K2NaSbS3 in Cc by HSE06 → theoretical minimum direct energy gap 3.40 eV
Ba2BiScO6 in Fm-3m by DD-r²SCANH with spin-orbit coupling → excess of the smallest direct bandgap over the fundamental bandgap at the DD-r2SCANH level 0.06 eV